Calculated properties

1. amorphous SiO2 surface with 4.1 OH groups per nm², band of the Si-O stretch of OH bonded to Si (the lower in wavenumber of 2 such; one mode per cell) at the reacting site before the step O-H* + O-Hf(NEtMe)3* → (O)2Hf(NEtMe)2* + HNEtMe (earlier: Hf(NEtMe)4 binds at O-H and loses NEtMe as HNEtMe), lateral cell size 1.5 nm²: PBEsol (remark: one small patch, and a learned potential made the glass) mean bond length ⟨r⟩ of the stretching bonds 1.642 Å